Computed values

the aqueous oxidation of the Si-Si bond of SiF3-SiH3 (a cluster model of silicon) by HO2⁻ (3 further explicit waters, etchant at 1 mol/L, multistep oxidation) was studied in DLPNO-CCSD(T)/CBS//B3LYP-D4 plus ωB97M-V/SMD solvation (remark: this method missed its lab check; the change with temperature is unreliable), where its log10 of the Eyring rate constant per bond (s⁻¹) at 80 °C and 1 M etchant equals 1.2.

Within ωB97M-V/C-PCM//B3LYP-D4, Ge–Sn bond cleavage in GeH2(OH)-SnH3 (a cluster model of GeSn) by HF2⁻ in aqueous solution (direct reaction in 1 M etchant without forming an adduct, 3 extra explicit solvent waters) (remark: this method missed its lab check; the change with temperature is unreliable) is found to have a log10 of the Eyring rate constant per bond (s⁻¹) at 80 °C and 1 M etchant of -3.1.

the aqueous cleavage of the Sn-O bond of Sn(OH)3-OGa(OH)2(H2O) (a cluster model of an oxide of In, Ga, Zn or Sn, such as IGZO or ITO) by HF2⁻ (3 extra explicit H2O, [etchant] = 1 M, incoming ligand coordinates to the metal first) was studied in ωB97M-V/C-PCM//B3LYP-D4 (remark: this method missed its lab check; the change with temperature is unreliable; the metal has fewer neighbors than in many solids, so may react far more easily than its film; the metal may hold too few waters; ωB97M-V's barriers on metals are below measured ones; forms with a further bridge, which can be much lower, were left out), where its log10 of the Eyring rate constant per bond (s⁻¹) at 80 °C and 1 M etchant equals 5.1.

Within ωB97M-V/C-PCM//B3LYP-D4, In–P bond scission in InCl2(H2O)-PH2, a molecular model of InP, via acidic hydrolysis with H3O⁺ in water (hydrolysis in 1 M etchant with 3 extra explicit solvent waters) (remark: this method missed its lab check; the change with temperature is unreliable; the metal has fewer neighbors than in many solids, so may react far more easily than its film; the metal may hold too few waters; ωB97M-V's barriers on metals are below measured ones) is found to have a log10 of the Eyring rate constant per bond (s⁻¹) at 80 °C and 1 M etchant of -0.4 and a log10 of the Eyring rate constant per bond (s⁻¹) at 160 °C and 1 M etchant of 0.0.

Within LC-ωPBE-D3(BJ)/SMD//B3LYP-D4, the aqueous cleavage of the Ge-Ge bond of GeH2(GeH3)-GeH3 (a cluster model of germanium) by F⁻ with NH4⁺ (with 3 extra waters treated explicitly, 1 mol L⁻¹ preassembled etchant, direct pathway involving no adduct) (remark: this method missed its lab check; the change with temperature is unreliable; ωB97M-V's barriers for Ge and SiGe are far above those from measured etch rates) is found to have a log10 of the pseudo-first-order Eyring rate constant per bond in s⁻¹ at 80 °C and 1 mol/L preassociated etchant of -13.0.

Within LC-ωPBE-D3(BJ)/SMD//B3LYP-D4, HF-induced scission of the B–O bond of the anionic complex [BF2(OH)-OH]⁻ in the aqueous phase (dissociative mechanism, 3 additional explicit waters, etchant concentration 1 mol/L) (remark: this method missed its lab check; the change with temperature is unreliable; rough, as its top isn't a saddle) is found to have a log10 of the Eyring rate constant per bond (s⁻¹) at 80 °C and 1 M etchant of 1.5.

the Si–H cleavage reaction of SiHF2-H with OH⁻ in water (microsolvated by 3 extra waters, 1 mol/L etchant, associative route) was studied in PBE0-D3(BJ)/SMD//B3LYP-D4 (remark: this method missed its lab check; the change with temperature is unreliable; another path, with a much lower barrier, may be taken instead), where its log10 of the Eyring rate constant per bond (s⁻¹) at 80 °C and 1 M etchant equals 2.1.

the aqueous cleavage of the Si-O bond of SiH3-OSiH3 (a cluster model of hydrogen silsesquioxane) by acid hydrolysis with H3O⁺ (microsolvated by 3 extra waters, 1 mol/L etchant, associative route) was studied in LC-ωPBE-D3(BJ)/SMD//B3LYP-D4 (remark: this method missed its lab check; the change with temperature is unreliable; probably too high, as the hydronium must stay beside the bond), where its log10 of the Eyring rate constant per bond (s⁻¹) at 80 °C and 1 M etchant equals 0.6 and its log10 of the Eyring rate constant per bond (s⁻¹) at 160 °C and 1 M etchant equals 1.3.

the aqueous cleavage of the Si-H bond of Si(SiH3)(CH3)(OH)-H (a cluster model of silicon with carbon) by water (3 further explicit waters, in pure water, associative path) was studied in DLPNO-CCSD(T)/CBS//B3LYP-D4 plus ωB97M-V/SMD solvation (remark: this method missed its lab check; the change with temperature is unreliable), where its log₁₀(k_TST/s⁻¹) per bond (pure H₂O, 80 °C) equals -8.4 and its log₁₀(k_TST/s⁻¹) per bond (pure H₂O, 160 °C) equals -6.1.

Within PBE0-D3(BJ)/SMD//B3LYP-D4, the oxidation of the Ge–Si bond in the SiGe cluster model GeH(SiH3)2-SiH3 by H2O2 in aqueous solution (3 extra explicit waters, c(etchant) = 1 mol/L, oxidation in one step) (remark: this method missed its lab check; the change with temperature is unreliable; ωB97M-V's barriers for Ge and SiGe are far above those from measured etch rates) is found to have a log10 of the Eyring rate constant per bond (s⁻¹) at 80 °C and 1 M etchant of -5.7.

the aqueous cleavage of the Si-O bond of Si(CH3)(OH)2-OSiH3 (a cluster model of a low-k organosilicate) by HO2⁻ (keeping its O-O bond) (3 further explicit waters, etchant at 1 mol/L, associative path) was studied in r²SCAN-D4/SMD//B3LYP-D4 (remark: this method missed its lab check; the change with temperature is unreliable), where its log10 of the Eyring rate constant per bond (s⁻¹) at 80 °C and 1 M etchant equals 3.5.

the reaction of the silicon oxynitride model cluster Si(NHSiH3)(OSiH3)(OH)-NHSiH3 with aqueous F⁻ to break the Si–N bond (microsolvated by 3 extra waters, 1 mol/L etchant, associative route) was studied in r²SCAN-D4/SMD//B3LYP-D4 (remark: this method missed its lab check; the change with temperature is unreliable; ωB97M-V's Si-N barriers are far below those from measured etch rates), where its log10 of the Eyring rate constant per bond (s⁻¹) at 80 °C and 1 M etchant equals 3.4.

Si-Si scission by H2O(l) (Si model cluster: SiF3-Si(SiH3)3) (associative reaction in pure water with 3 more waters included explicitly) was studied in r²SCAN-D4/SMD//B3LYP-D4 (remark: this method missed its lab check; the change with temperature is unreliable), where its log₁₀(k_TST/s⁻¹) per bond (pure H₂O, 80 °C) equals 2.4 and its log₁₀(k_TST/s⁻¹) per bond (pure H₂O, 160 °C) equals 2.7.

Within PBE0-D3(BJ)/SMD//B3LYP-D4, Si(NH2)3–NHSi(CH3)3 + H2O (aqueous Si–N cleavage, SiCN cluster model) (associative reaction in pure water with 3 more waters included explicitly) (remark: this method missed its lab check; the change with temperature is unreliable; ωB97M-V's Si-N barriers are far below those from measured etch rates) is found to have a log₁₀(k_TST/s⁻¹) per bond (pure H₂O, 80 °C) of 0.7 and a log₁₀(k_TST/s⁻¹) per bond (pure H₂O, 160 °C) of 1.3.

Within r²SCAN-D4/SMD//B3LYP-D4, the Si-O bond-breaking step in the etching of borosilicate glass by aqueous F⁻ (cluster model SiF3-OB(OH)2) (microsolvated by 3 extra waters, 1 mol/L etchant, associative route) (remark: this method missed its lab check; the change with temperature is unreliable) is found to have a log10 of the Eyring rate constant per bond (s⁻¹) at 80 °C and 1 M etchant of 8.7.

the aqueous cleavage of the Si-Si bond of SiF3-SiH3 (a cluster model of silicon) by HF2⁻ (3 further explicit waters, etchant at 1 mol/L, associative path) was studied in LC-ωPBE-D3(BJ)/SMD//B3LYP-D4 (remark: this method missed its lab check; the change with temperature is unreliable), where its log10 of the Eyring rate constant per bond (s⁻¹) at 80 °C and 1 M etchant equals 1.3.

Within LC-ωPBE-D3(BJ)/SMD//B3LYP-D4, the aqueous cleavage of the Si-O bond of SiF-O at a corner of the cage Si4O6, whose other corners bear H (a cluster model of SiO2) by HF (microsolvated by 3 extra waters, 1 mol/L etchant, associative route) (remark: this method missed its lab check; the change with temperature is unreliable) is found to have a log10 of the Eyring rate constant per bond (s⁻¹) at 80 °C and 1 M etchant of 5.7.

Within PBE0-D3(BJ)/SMD//B3LYP-D4, the aqueous cleavage of the Si-Cl bond of SiH3-Cl by HF (3 further explicit waters, etchant at 1 mol/L, associative path) (remark: this method missed its lab check; the change with temperature is unreliable; rough, as its top isn't a saddle) is found to have a log10 of the Eyring rate constant per bond (s⁻¹) at 80 °C and 1 M etchant of 5.4.

the aqueous cleavage of the Ge-Si bond of GeH(SiH3)(OH)-SiH3 (a cluster model of SiGe) by F⁻ (3 further explicit waters, etchant at 1 mol/L, direct path with no adduct) was studied in ωB97M-V/C-PCM//B3LYP-D4 (remark: this method missed its lab check; the change with temperature is unreliable; ωB97M-V's barriers for Ge and SiGe are far above those from measured etch rates), where its log10 of the Eyring rate constant per bond (s⁻¹) at 80 °C and 1 M etchant equals -8.0.

Within LC-ωPBE-D3(BJ)/SMD//B3LYP-D4, water attack on SiCl3-Cl with Si–Cl bond rupture in aqueous media (associative reaction in pure water with 3 more waters included explicitly) (remark: this method missed its lab check; the change with temperature is unreliable) is found to have a log₁₀(k_TST/s⁻¹) per bond (pure H₂O, 80 °C) of 4.2 and a log₁₀(k_TST/s⁻¹) per bond (pure H₂O, 160 °C) of 4.5.

Within DLPNO-CCSD(T)/CBS//B3LYP-D4 plus ωB97M-V/SMD solvation, SiH2(SiH3)-Cl + H2O (aqueous Si-Cl cleavage assisted by HF, cluster model of halogen-etched Si) (microsolvated by 3 extra waters, 1 mol/L etchant, associative route) (remark: this method missed its lab check; the change with temperature is unreliable; rough, as its top isn't a saddle) is found to have a log10 of the Eyring rate constant per bond (s⁻¹) at 80 °C and 1 M etchant of 4.9.

Within DLPNO-CCSD(T)/CBS//B3LYP-D4 plus ωB97M-V/SMD solvation, the aqueous cleavage of the Si-Si bond of Si(OH)3-SiH3 (a cluster model of silicon) by F⁻ (2 further explicit waters, etchant at 1 mol/L, associative path) (remark: this method missed its lab check; the change with temperature is unreliable; B3LYP-D4 and ωB97M-V disagree, so the saddle may be misplaced) is found to have a log10 of the Eyring rate constant per bond (s⁻¹) at 80 °C and 1 M etchant of 5.4.

Within PBE0-D3(BJ)/SMD//B3LYP-D4, Ge–Sn bond oxidation in GeH3-SnH3 (GeSn model cluster) by aqueous HO2⁻ (3 extra explicit waters, c(etchant) = 1 mol/L, oxidation in one step) (remark: this method missed its lab check; the change with temperature is unreliable) is found to have a log10 of the Eyring rate constant per bond (s⁻¹) at 80 °C and 1 M etchant of -2.8.

the aqueous cleavage of the Ga-O bond of Ga(OH)2(H2O)-OGa(OH)2(H2O) (a cluster model of Ga2O3) by H3PO4 (3 further explicit waters, etchant at 1 mol/L, a path on which the metal first binds the new group) was studied in ωB97M-V/C-PCM//B3LYP-D4 (remark: this method missed its lab check; the change with temperature is unreliable; the metal has fewer neighbors than in many solids, so may react far more easily than its film; the metal may hold too few waters; ωB97M-V's barriers on metals are below measured ones; forms with a further bridge, which can be much lower, were left out), where its log10 of the Eyring rate constant per bond (s⁻¹) at 80 °C and 1 M etchant equals 6.2 and its log10 of the Eyring rate constant per bond (s⁻¹) at 160 °C and 1 M etchant equals 7.4.

Within LC-ωPBE-D3(BJ)/SMD//B3LYP-D4, neutral aqueous hydrolysis of the Si-O bond in the HSQ model cluster SiH(OH)2-OSiH3 (associative reaction in pure water with 3 more waters included explicitly) (remark: this method missed its lab check; the change with temperature is unreliable) is found to have a log₁₀(k_TST/s⁻¹) per bond (pure H₂O, 80 °C) of -0.6 and a log₁₀(k_TST/s⁻¹) per bond (pure H₂O, 160 °C) of 0.2.

Si–Si bond rupture in aqueous medium with HF2⁻ as the etching species (silicon represented by the cluster Si(SiH3)2(OH)–SiH3) (microsolvated by 3 extra waters, 1 mol/L etchant, associative route) was studied in PBE0-D3(BJ)/SMD//B3LYP-D4 (remark: this method missed its lab check; the change with temperature is unreliable; rough, as its top isn't a saddle), where its log10 of the Eyring rate constant per bond (s⁻¹) at 80 °C and 1 M etchant equals -0.7.

Ge–O bond cleavage in Ge(OH)F2-OGe(OH)3 (a cluster model of GeO2) by H2O2 in aqueous solution with the reagent's O–O bond left intact (microsolvated by 3 extra waters, 1 mol/L etchant, associative route) was studied in ωB97M-V/C-PCM//B3LYP-D4 (remark: this method missed its lab check; the change with temperature is unreliable), where its log10 of the Eyring rate constant per bond (s⁻¹) at 80 °C and 1 M etchant equals 7.0.

Within LC-ωPBE-D3(BJ)/SMD//B3LYP-D4, the aqueous cleavage of the Ge-H bond of GeH(GeH3)2-H (a cluster model of germanium) by OH⁻ (2 further explicit waters, etchant at 1 mol/L, associative path) (remark: this method missed its lab check; the change with temperature is unreliable; rough, as its top isn't a saddle; ωB97M-V's barriers for Ge and SiGe are far above those from measured etch rates) is found to have a log10 of the Eyring rate constant per bond (s⁻¹) at 80 °C and 1 M etchant of -5.7.

Within DLPNO-CCSD(T)/CBS//B3LYP-D4 plus ωB97M-V/SMD solvation, Ge–Si bond oxidation in Ge(SiH3)(OH)2-SiH3 (SiGe model cluster) by aqueous HO2⁻ (no additional explicit water molecules, 1 M etchant, stepwise oxidation) (remark: this method missed its lab check; the change with temperature is unreliable; with so few waters the separated reactants lie too high, so the etchant seems too reactive; ωB97M-V's barriers for Ge and SiGe are far above those from measured etch rates) is found to have a log10 of the Eyring rate constant per bond (s⁻¹) at 80 °C and 1 M etchant of 8.3.

the oxidation of the Ga–P bond in the GaP cluster model Ga(OH)2(H2O)-PH2 by H2O2 in aqueous solution (3 more waters included explicitly, 1 mol dm⁻³ etchant, oxidation proceeds stepwise) was studied in LC-ωPBE-D3(BJ)/SMD//B3LYP-D4 (remark: this method missed its lab check; the change with temperature is unreliable; the metal has fewer neighbors than in many solids, so may react far more easily than its film; the metal may hold too few waters; ωB97M-V's barriers on metals are below measured ones), where its log10 of the Eyring rate constant per bond (s⁻¹) at 80 °C and 1 M etchant equals -8.3.

the aqueous Si(CH2SiH3)2(OH)-CH2SiH3 + H3O⁺ acid hydrolysis reaction (Si–C cleavage, cluster model of SiC or SiCO) (dissociative mechanism, 3 additional explicit waters, etchant concentration 1 mol/L) was studied in PBE0-D3(BJ)/SMD//B3LYP-D4 (remark: this method missed its lab check; the change with temperature is unreliable; probably too high, as the hydronium must stay beside the bond), where its log10 of the Eyring rate constant per bond (s⁻¹) at 80 °C and 1 M etchant equals -10.8 and its log10 of the Eyring rate constant per bond (s⁻¹) at 160 °C and 1 M etchant equals -8.2.

Si–Ge bond cleavage in SiH(GeH3)2-GeH3 (a cluster model of SiGe) by HF2⁻ in aqueous solution (microsolvated by 3 extra waters, 1 mol/L etchant, associative route) was studied in r²SCAN-D4/SMD//B3LYP-D4 (remark: this method missed its lab check; the change with temperature is unreliable; rough, as its top isn't a saddle; ωB97M-V's barriers for Ge and SiGe are far above those from measured etch rates), where its log10 of the Eyring rate constant per bond (s⁻¹) at 80 °C and 1 M etchant equals -2.2.